Computed values

## Ba₄SeTe₃ [Pmmm, no. 47]
BLYP results
remark: doubtful
electron band mass: 0.41 m_0